Computed values

Compound	Symmetry	Case	Method	Work function φ [eV]
sodium auride	Fm3̄m	(331) surface plane	r²SCAN	2.56
MgHf2N3	Immm	(150) surface	r²SCAN	2.20
Rh₃Fe₈Mn	Pmmm	(102) surface plane	r²SCAN	4.08
dinickel boride	I4/mcm	(332) surface plane, no spin	r²SCAN	5.06